DFT results

Within r2SCAN+rVV10, the (116) surface of AgIn2AsTe2 (space group I-4m2) (ending in AgIn2AsTe2 over AgIn2AsTe2, from the bulk band edges) is found to have an electron affinity of 4.90 eV.
Within r2SCAN, the (110) facet of Ca<sub>4</sub>PNSe (space group Cmcm) (outermost layer half a plane of Ca, subsurface Ca) is found to have an onset of empty surface states below the bulk CB edge of 0.29 eV and an azimuthally averaged tensile surface stress of 0.6 N/m.
Within r2SCAN with HSE06 band edges, S on Cl's site in Ba(NO3)Cl (space group Pnma) (in equilibrium with the phases into which the crystal would decompose) is found to have a formation energy ΔE<sub>f</sub> with the Fermi level at the center of the bandgap of 8.89 eV.
Within r2SCAN, the (110) facet of o-triiron boride (outermost layer FeB, subsurface 2 Fe) is found to have a sphere-integrated magnetisation of the outermost iron atoms of 2.81 μB.
Within r2SCAN+rVV10, a random alloy of BN<sub>0.929</sub>As<sub>0.071</sub> (space group P6<sub>3</sub>/mmc) (remark: The cell didn't keep the structure that is given, since its atoms moved up to 2.0 Å from their sites and it was strained by 18%, so its values are those of a distorted form) is found to have a cell volume per atom of 11.2 Å³/atom.
Within r2SCAN+rVV10 with HSE06 band edges, a Se-on-S antisite defect in BaLaAgSe<sub>2</sub>S (space group Cmcm) (at the allowed chemical potentials that minimize its formation energy) is found to have a formation energy ΔE<sub>f</sub> with the Fermi level at the center of the bandgap of -0.02 eV.
Within r2SCAN with HSE06 band edges, the B vacancy in Ba<sub>3</sub>(BO<sub>3</sub>)As (space group P6<sub>3</sub>/mmc) (at the allowed chemical potentials that minimize its formation energy) (remark: further charges may be stable) is found to have an E<sub>form</sub> at the VBM (q = -1) of 6.58 eV, an E<sub>form</sub> at the VBM (q = -2) of 6.67 eV and an E<sub>form</sub> at the VBM (q = -3) of 7.78 eV.
Within r2SCAN+rVV10 with HSE06 band edges, a S-on-Ge antisite defect in Ag<sub>2</sub>GeTeS<sub>2</sub> (space group Imm2) is found to have a ZPL for capture of a valence-band hole (initial charge state -1) of 0.83 eV, a Franck–Condon relaxation energy on hole trapping by the -1 charge state of 0.12 eV, a PL band maximum ħω_max for radiative capture of a VBM hole in charge state -1 of 0.70 eV and a spectral width of the emission at T = 300 K (h⁺ capture, initial q = -1) of 0.19 eV.
The (112) facet of Ca<sub>5</sub>Si<sub>3</sub> (space group I4/mcm) (outermost layer half a plane of Ca, subsurface Ca) was studied in r2SCAN, where its surface energy equals 0.78 J/m^2.
Within r2SCAN with HSE06 band edges, Mg<sub>2</sub>ZnP<sub>2</sub> (space group P3m1) is found to have a p-type pinning level above the valence band edge of -0.12 eV and an n-type pinning energy below the conduction band minimum of 0.40 eV.
Within r2SCAN, the (14-50) facet of Gd<sub>3</sub>YO<sub>6</sub> (space group R-3) (outermost layer O (out of GdO), subsurface O, Gd (out of GdO) and Gd<sub>4</sub>Y<sub>2</sub>O<sub>8</sub>) is found to have a theoretical surface band gap of 3.23 eV.
Within r2SCAN, the neutral Cu vacancy in Cu<sub>4</sub>NiSi<sub>2</sub>S<sub>7</sub> (space group P1) (1a site (0.42, 0.85, 0.3), Cu-rich conditions) is found to have an E<sub>f</sub> (unrelaxed) of 0.69 eV.
Within r2SCAN, the (103) surface of Ba2PdO2F2 (space group I4/mmm) (ending in half a plane of O over F) is found to have a displacement of surface oxygen atoms away from the middle of the slab of -0.46 Å.
The (11-21) facet of Ni<sub>6</sub>Si<sub>2</sub>B (space group P-62m) (outermost layer NiB, subsurface 3 Ni) was studied in r2SCAN, where its E<sub>vac</sub> − E<sub>F</sub> equals 5.09 eV.
Within r2SCAN+rVV10, the (100) facet of niobium tetrabromide (space group C2/m) (outermost layer Br, subsurface Br and 2 Br) is found to have an azimuthally averaged tensile surface stress of 0.0 N/m.
The (001) facet of NaBr·2H<sub>2</sub>O (space group P2<sub>1</sub>/c) (outermost layer Na, subsurface H) was studied in r2SCAN+rVV10, where its energy of filled surface states above the top of the valence band equals 0.29 eV and its azimuthally averaged tensile surface stress equals 0.2 N/m.